{"formula": "NO over Ir(111) partly covered by a (2×2) O adlayer of one-quarter monolayer in fcc threefold hollows", "case": "adsorbed as the whole molecule, 0.98 per square nanometre", "xc": "vdW-DF2", "shortest bond from adsorbate N to surface Ir [Å]": 1.80}